According to r2SCAN on HSE06 geometries, Fe on Si's site in 4H-SiC in P63mc (4H polytype, charge -2, spin 2, on the hexagonal site of Si, about Cs symmetry, nucleus: C with 3 Si at 1.81 to 1.82 Å and 1 Fe at 2.05 Å, 2.05 Å from the atom with the most spin) (remark: sensitive to the k-mesh; in a test radical the isotropic part was over 25% off the all-electron value) has an isotropic ¹³C hyperfine coupling a of 0.87 MHz and an axial ¹³C hyperfine coupling b (A∥ = a + 2b) of 1.68 MHz.